Calculated properties

- InAl3P4 (P-43m): HSE06 HSE06 conduction-band complexity factor 2.6, HSE06 conduction-band effective mass in the light-mass direction 0.44 m_0, largest principal electron effective mass (HSE06) 0.44 m_0, minimum same-k energy spacing from the lowest conduction band to the next near the conduction band minimum in HSE06 0.01 eV, assured electron complexity factor (HSE06) 2.6, assured electron DOS mass mde calculated with the HSE06 hybrid functional 0.83 m_0
- tetragonal CdZnTe2 (112) [zincblende (110)]/rhombohedral RbTbS2 (10-14) heterostructure: r2SCAN+rVV10 with HSE06 band edges (remark: 4f levels left out) band offset VBM(CdZnTe2) − VBM(RbTbS2) 1.00 eV, band offset CBM(CdZnTe2) − CBM(RbTbS2) -0.593 eV
- R-3m NaHoS2(0001) on R-3c Al2O3(0001): r2SCAN+rVV10 with HSE06 band edges (remark: 4f levels left out) band offset VBM(NaHoS2) − VBM(Al2O3) 1.15 eV, band offset CBM(NaHoS2) − CBM(Al2O3) -3.93 eV
- InAsP (P content 50%)/AlAs0.3125P0.1875Sb0.5 heterojunction on a (001) InP substrate: HSE06 + spin-orbit coupling band offset CBM(AlAs0.3125P0.1875Sb0.5) − CBM(InAs0.5P0.5) 0.729 eV, band offset VBM(InAs0.5P0.5) − VBM(AlAs0.3125P0.1875Sb0.5) -0.0599 eV, calculated band gap Eg of InAs0.5P0.5 0.834 eV, calculated band gap Eg of AlAs0.3125P0.1875Sb0.5 1.50 eV